First-principles data

crystal; symmetry; system; functional; result
CdCl4Tl2; C2/c, no. 15; -; HSE; calculated min. direct gap 4.23 eV
aluminium monoxycarbide; Pmc21, no. 26; -; HSE; formation enthalpy -1.34 eV per atom
LaAu3O6; C2/m; -; r²SCAN+rVV10; magnetization M 0.00 μB/atom
B2Pt2Xe; I4/mmm, no. 139; NM calculation; r²SCAN+rVV10; volume per atom 24.5 Å³ per atom
crystal of GaSe grown at anion share 1 and a temperature of 900 °C, with zinc doping of 10^17.7 per cm³; -; -; VASP (PBEsol with hybrid band edges); "base-10 logarithm of the hole concentration per cm³ 15.50; log10 of the compensating charge density in e/cm³ 17.13; log₁₀ of the solute saturation concentration in cm⁻³ 18.09; solute supersaturation Δμ -0.161 eV"
AlGd2Ru2(11-1) surface; C2/c, no. 15; -; RPBE; adsorption energy of intact N2 (RPBE) -1.06 eV
SrCa2Pd; Cmcm; -; r²SCAN; "calculated density 3.35 g/cm3; decomposition energy (negative if stable) 21 meV/atom; atomisation energy per atom 2.91 eV per atom; DOS at EF 0.50 per eV per atom"
B5BeMoTa2; C2, no. 5; -; r²SCAN; volume per atom 9.2 Å³ per atom